First-principles data

Within RPBE//rev-vdW-DF2, the reaction CO* → C* + O* on Ir(211) precovered with 9.1 CO per nm² (1.09 nm² cell) is found to have an activation barrier relative to the adsorbed reactant of 2.93 eV, a reverse barrier height, Eb,rev, from products at infinite separation on the surface of 0.92 eV, a TS energy vs. gas-phase reactant of 2.05 eV and a change in apparent activation energy relative to the clean surface, both measured from the gas phase of 1.66 eV.
Within optB88-vdW//rev-vdW-DF2, the reaction Rh(cod)(Cp)* → Rh(cyclo[CCHCHCHCH])(cod)* + H* on Rh(111) precovered with 7.6 O per nm² (1.57 nm² cell, cod: 1,5-cyclooctadiene) (remark: the same calculation in rev-vdW-DF2 missed its lab check on clean surfaces' barriers; the layer rearranges into a higher form than its reference, and a lower one may exist; the layer has a lower arrangement that the search missed; the search may have missed a lower arrangement of the layer) is found to have an activation barrier relative to the adsorbed reactant of 0.64 eV.
the reaction CH3CH2I* → CH3CHI* + H* on Ru(0001) precovered with 1.3 COD per nm² (1.59 nm² cell, cod: 1,5-cyclooctadiene) was studied in rev-vdW-DF2 (remark: this method missed its lab check on clean surfaces' barriers; a lower path, on which other bonds change too, may exist; a reactant or product has no intact minimum; further bonds break past the saddle), where its activation barrier relative to the adsorbed reactant equals 0.85 eV.
HCHO(ads) → CH2(ads) + O(ads) on Mo(110) at a F precoverage of 10.7 nm⁻² (A = 1.12 nm²) was studied in RPBE//rev-vdW-DF2 (remark: the layer rearranges into a higher form than its reference, and a lower one may exist; the layer has a lower arrangement that the search missed), where its activation barrier relative to the adsorbed reactant equals 0.53 eV and its reverse barrier height, Eb,rev, from products at infinite separation on the surface equals 1.81 eV.